DFT results

We ran r2SCAN+rVV10 on Cu on Hf's site in 1T-HfS2 in P-3m1 and found that its distance between Cu and its nearest neighbor S in the -3 charge state is 2.27 angstrom and its off-center displacement of Cu (charge state -3) is 0.80 angstrom.